Calculated properties

MgHf2O5 [Cmcm], (100) surface, ending in MgHf2O5 over MgHf2O5 by DFT-r2SCAN -> calculated gap at face 4.42 eV
tetragonal BeSiSb₂ [I4̄2d, No. 122], (0 0 1)-oriented surface, outermost layer a half layer of Sb, subsurface BeSi by r2SCAN+rVV10 -> calculated gap at face 0.58 eV
triclinic LuV₂O₆ [P1̄, No. 2], (0 1 1)-oriented surface, outermost layer O, subsurface O, O and V by r2SCAN+U -> calculated gap at face 1.25 eV
monoclinic C₈H₈CoN₄O₂S₂ [P2₁/c, No. 14], (0 1 0)-oriented surface, outermost layer H, subsurface H and C by r2SCAN+rVV10 -> calculated gap at face 1.41 eV
trigonal FeGa₂S₄, (0001)-oriented surface, outermost layer S, subsurface Ga by r2SCAN+rVV10 -> calculated gap at face 0.65 eV
orthorhombic Sc₂GeS₄ [Pnma, No. 62], (0 0 1)-oriented surface, outermost layer S, subsurface Ge by DFT-r2SCAN -> calculated gap at face 1.37 eV
orthorhombic Ho₃GaO₆ [Cmc2₁, No. 36], (1 1 0)-oriented surface, outermost layer O, subsurface Ho by DFT-r2SCAN (remark: 4f levels left out) -> calculated gap at face 3.98 eV
cubic InAs [F4̄3m, No. 216], (1 1 0)-oriented surface, outermost layer InAs, subsurface InAs by r2SCAN+rVV10 -> calculated gap at face 0.13 eV
MgFeAlO4 [P4122], (100) surface, ending in half a plane of Fe over 2 O by r2SCAN+U -> calculated gap at face 2.29 eV
monoclinic LaGaTiO₅ [C2/c, No. 15], (1 1 0)-oriented surface, outermost layer O, subsurface LaGaO by DFT-r2SCAN -> calculated gap at face 3.13 eV
orthorhombic BaSr₂O₃ [Immm, No. 71], (0 1 0)-oriented surface, outermost layer BaSr₂O₃, subsurface BaSr₂O₃ by DFT-r2SCAN -> calculated gap at face 2.70 eV
orthorhombic BeP₂O₆ [C222₁, No. 20], (1 0 0)-oriented surface, outermost layer a half layer of O, subsurface a half layer of P, 2 O, a half layer of O and Be₂P by DFT-r2SCAN -> calculated gap at face 2.78 eV
orthorhombic ZnInCrS₄ [Imma, No. 74], (1 2 1)-oriented surface, outermost layer a half layer of S, subsurface a half layer of Cr, a half layer of S and S by DFT-r2SCAN -> calculated gap at face 0.91 eV
monoclinic NbMn₂P₁₂ [C2/c, No. 15], (0 0 1)-oriented surface, outermost layer P, subsurface Mn by DFT-r2SCAN -> calculated gap at face 0.00 eV
BaCaCrF7 [P2/c], (001) surface, ending in 3 F over Ba by r2SCAN+U -> calculated gap at face 3.95 eV
triclinic Y₃NbO₇ [P1̄, No. 2], (1̄ 1 2)-oriented surface, outermost layer O, subsurface O and O by DFT-r2SCAN -> calculated gap at face 3.14 eV
triclinic CaMgP₂O₇ [P1̄, No. 2], (1 0 0)-oriented surface, outermost layer O, subsurface O by DFT-r2SCAN -> calculated gap at face 5.29 eV
monoclinic BaRuO₄ [P2₁/c, No. 14], (0 1 1)-oriented surface, outermost layer O, subsurface O and BaRu by DFT-r2SCAN -> calculated gap at face 1.00 eV
K2SnSe3 [P-1], (110) surface, ending in K over Se by r2SCAN+rVV10 -> calculated gap at face 2.09 eV
Li3SrMnN3 [R-3], (0001) surface, ending in 3 Li over 3 N by DFT-r2SCAN -> calculated gap at face 1.12 eV
triclinic CuIrF₆ [P1̄, No. 2], (1 1 1)-oriented surface, outermost layer a half layer of F, subsurface 2 F and CuIr by DFT-r2SCAN -> calculated gap at face 0.13 eV
Na6CoS4 [P63mc], (11-20) surface, ending in Na (out of NaS) over S (out of NaS), Na, Na2CoS2, Na, NaS, NaS and Na by DFT-r2SCAN -> calculated gap at face 1.71 eV
monoclinic Ba₂GeSe₂S₂ [P2₁/m, No. 11], (1 0 1̄)-oriented surface, outermost layer Ba, subsurface S by r2SCAN+rVV10 -> calculated gap at face 2.11 eV
tetragonal Al₂SbP [I4̄2d, No. 122], (1 1 0)-oriented surface, outermost layer Al, subsurface SbP by r2SCAN+rVV10 -> calculated gap at face 1.10 eV
thortveitite-type In₂Si₂O₇, (0 1 0)-oriented surface, outermost layer In, subsurface 2 O by DFT-r2SCAN -> calculated gap at face 2.94 eV
orthorhombic CsSCN [Pnma, No. 62], (1 0 0)-oriented surface, outermost layer S, subsurface C (out of CsC), N, Cs (out of CsC) and S by r2SCAN+rVV10 -> calculated gap at face 3.66 eV
delafossite AgRhO₂ [R3̄m, No. 166], (011̄2)-oriented surface, outermost layer O, subsurface AgRh by DFT-r2SCAN -> calculated gap at face 0.55 eV
Cu(NH3)2Br [C2/c], (110) surface, ending in 2 H over Br by r2SCAN+rVV10 -> calculated gap at face 2.32 eV
orthorhombic Sr₃As₄ [Fdd2, No. 43], (1 0 0)-oriented surface, outermost layer 2 As, subsurface 3 Sr by r2SCAN+rVV10 -> calculated gap at face 0.40 eV
rhombohedral Ba₂La₂NiTe₂O₁₂ [R3̄, No. 148], (101̄7)-oriented surface, outermost layer O, subsurface O, a half layer of Ni, BaLa, TeO, O and O by r2SCAN+U -> calculated gap at face 2.81 eV
AgAlO2 [P63/mmc], (21-30) surface, ending in AgO2 over 2 Al by DFT-r2SCAN -> calculated gap at face 1.90 eV
tetragonal CuIn₂AsTe₂ [I4̄m2, No. 119], (0 0 1)-oriented surface, outermost layer a half layer of Cu, subsurface Te by r2SCAN+rVV10 -> calculated gap at face 0.13 eV